1. cesium yttrium cadmium nitride CsYCdN₂ in P4̄m2, no. 115: r2SCAN B_0 43 GPa
2. B4Sb3As in P-43m: PET-OMAD-S (machine-learned potential) B_0 106 GPa
3. wurtzite aluminum phosphide in P6₃mc, no. 186: GFN1-xTB (tight binding) B_0 67 GPa [experiment: AlP (F-43m): bulk modulus 95 GPa]
4. SnPbO2 in P4mm: PBE+D3(BJ) B_0 38 GPa
5. Hf₄As₂O₄BrCl in P1, no. 1: MACE-MPA-0+D3(BJ) (machine-learned potential) B_0 126 GPa
6. magnesium cadmium oxide MgCd₄O₅ in Cm, no. 8: SevenNet-0 (machine-learned potential) B_0 95 GPa
7. zirconium platinum silicide ZrPtSi₂ in Pmn2₁, no. 31: PET-OMat-S (machine-learned potential) B_0 151 GPa
8. Fe2CoNi in Pmmm: SevenNet-l3i5 (machine-learned potential) B_0 220 GPa